DFT results

adsorbed BF$_2$ on Ir(100) | optB88-vdW//rev-vdW-DF2 (remark: the same calculation in rev-vdW-DF2 missed its lab check) | E$_{form}$ (ref. HF(g), BH$_3$(g), H$_2$(g)): -3.93 eV
β-Si$_3$N$_4$(0001) surface with 6.0 NH$_2$ and 6.0 NH groups per nm², etch step (*N)2(*NH)Si(NH2) + HF(g) + HF(g) → (*N)2(*NH)SiF + HF(g) + NH3(g) (HF replacing NH2, with a second HF as the proton's relay), 1.50 nm² cell | ωB97M-V//r²SCAN+rVV10 (remark: not checked against measurements; a proton is already shared or passed in the adsorbed state) | total adsorption energy of both molecules before reaction, negative if bound: -1.42 eV
AlSc (space group Pm$\bar{3}$m), substitutional zirconium impurity at the aluminum site, rich limits set by the pure elements or spontaneous vacancies, ignoring other compounds | optB86b-vdW on r²SCAN geometries (remark: not checked against measurements) | Zr impurity formation energy in the Sc-rich limit, referenced to bulk Zr: -0.28 eV | Zr impurity formation energy in the Al-rich limit, referenced to bulk Zr: 0.67 eV
AlSb (aluminum antimonide) (space group F$\bar{4}$3m), gold on the aluminum sublattice at the Sb-core 30° Shockley partial dislocation, Burgers vector 1/6⟨112⟩, line along ⟨110⟩, glide plane (111), core structure: glide set, with its core atoms paired along the line, one defect per 17.5 Å of line | DFT (r2SCAN) | d$_{NN}$(Au) at the dislocation core, q = -1: 2.70 Å | Loewdin partial charge of the gold atom at the dislocation core, for overall defect charge -1: 0.53 e | Hirshfeld-projected atomic moment of gold at the dislocation core for defect charge -1: 0.17 μ_B | distance of the lowest-energy site from the dislocation core centre, charge state -1: 2.4 Å | Voronoi excess volume, before segregation, of its most favourable core site at charge -1: 6.5 %
Na-In co-doped wurtzite ZnO with 4.17% Na and 4.17% In on the cation sites, stress-free, one quasi-random Zn44Na2In2O48 cell, lowest unconstrained path found for polarization reversal in 48 formula units | DFT (r2SCAN) (remark: not checked against measurements) | energy barrier to polarisation reversal, ΔE$_b$: 54.3 meV per formula unit
alpha-Al2O3 (space group R-3c), vacancy of O next to a vacancy of O, net spin 1 μB at charge +3 and 0 μB at charge +2 | DFT (r2SCAN) (remark: one charge is never the lowest (negative U); a lower electronic state was found; the pair isn't bound at some charges; such barriers missed their lab check, and real ones can be far lower) | height of the crossing point above the initial-state minimum in the configuration coordinate diagram, hole capture at q = +2: 0.08 eV | Marcus-theory energy barrier to hole capture, initial charge +2: 0.07 eV
isolated Bi atom on bare Ge(100) with tilted surface dimers in p(2×2) order, unreacted with the surface | rev-vdW-DF2 (remark: the same calculation in r2SCAN+rVV10 missed its lab check; may include a change of the surface itself) | energy required to remove the adatom from the surface to vacuum as a free atom: 2.47 eV
adsorbed rhenium cluster of 5 atoms on the clean W-terminated WC(0001) surface, lowest flat-lying form | r²SCAN+rVV10 | minimum Re–Re distance within the cluster: 2.53 Å | d$_{min}$ to surface W: 2.49 Å | sum of the Bader charges of the cluster atoms: -1.76 e | Σm_Hirshfeld over the cluster atoms (spin only): 0.0 μ_B | binding energy of the cluster to the surface, relative to the free cluster in the same frozen geometry (positive if bound): 21.01 eV
the reaction SiH3Cl* → SiH2Cl* + H* on Si-terminated C54-TiSi2(111) precovered with 3.7 N(CH3)2 per nm², 1.36 nm² cell | RPBE//rev-vdW-DF2 (remark: the layer rearranges into a higher form than its reference, and a lower one may exist; no saddle, as the path falls straight to the products) | peak energy of the proposed pathway relative to the adsorbed products at infinite separation: 0.65 eV
reaction Hf(CH3O)(MeCp)2(CH3)* → Hf(CH3O)(MeCp)(CH3)* + (MeCp)* on Hf/N-terminated HfN(100) | harmonic transition-state theory on rev-vdW-DF2 (remark: this method missed its lab check on barriers; only an estimate, as no saddle converged) | log10(k$_1$/s⁻¹), forward step, T = 200 °C: 9.2 | log10(k$_1$/s⁻¹), forward step, T = 300 °C: 9.9 | log10(k$_1$/s⁻¹), forward step, T = 400 °C: 10.4 | lg(k$_{rev}$/s⁻¹) at 300 °C, site-normalised, unit coverages: 0.7 | log10 of the probability of reaction per surface impingement from the gas at 300 °C: 0.0
2H-WSe2 (space group P63/mmc), O on Se's site next to a vacancy of W, 2H polytype, at the measured lattice, charge -3, Cs symmetry, local vibrational mode: the highest of 4 | DFT (r2SCAN) | Δω$_{harm}$ (¹⁶O → ¹⁸O at the defect O): -32.2 1/cm
hydroxylated monoclinic HfO$_2$($\bar{1}$11) with terminal and bridging OH densities of 2.3 and 2.3 nm⁻² respectively, band of the bend of OH bonded to two Hf (the highest in wavenumber of 4 such; one mode per cell) at the reacting site after the step O-H* + SiCl4 → O-SiCl3* + HCl, 1.3 nm² cell | rev-vdW-DF2 (remark: not checked against measurements; the product may have lower forms) | absolute IR intensity A per cell (E-field perpendicular to the surface): 2.3 km/mol
intermediate no. 3 in the aqueous reaction of the HF$_2$⁻ anion that cleaves the Si-O bond of SiF$_3$-OSi(OH)$_3$, a SiO$_2$ cluster model, 2 further explicit waters, etchant at 1 mol/L, associative path; at this point: adduct | B3LYP-D4/C-PCM | silicon–oxygen separation along the bond to the leaving group: 1.932 Å
bixbyite In2O3 (space group Ia-3), W on In's site next to a vacancy of In, charge +1, spin 1/2, on the In site with 6 O at a mean 2.18 Å and the In site with 6 O at a mean 2.19 Å, about C1 symmetry, nucleus: In with 6 O at 2.10 to 2.27 Å, 2.22 Å from the atom with the most spin | hybrid DFT (HSE06) (remark: this charge is never the stable one; the isotropic part lacks core polarization) | smallest-magnitude principal component of the indium-115 hyperfine interaction: -69.7 MHz | ¹¹⁵In A-tensor principal component (middle in magnitude): -71.2 MHz | largest-magnitude principal value of the ¹¹⁵In hyperfine tensor: -78.1 MHz
the first transition state in the aqueous cleavage of the Si-N bond of Si(OPO(OH)2)(OH)2-NHSiH3 (a cluster model of nitride in phosphoric acid) by HO2⁻ (keeping its O-O bond), 3 further explicit waters, etchant at 1 mol/L, associative path; at this point: Si-O forms and 2 H transfers | B3LYP-D4/C-PCM | silicon–nitrogen separation along the bond to the leaving group: 1.917 Å | absolute value of the imaginary frequency: 569 1/cm | interatomic distance r(Si-O) for the developing bond: 1.940 Å | forming bond–leaving group bond angle: 178 degrees
Co_i in amorphous Zr$_2$Al$_2$O$_7$, charge 0, mean over cells' lowest sites | DFT (r2SCAN) (remark: a learned potential made the glass; charge or spin leaves the guest in some cells) | electrons lost by Co according to Bader charge analysis: 0.66 e | net magnetic moment (spin): 2 μ_B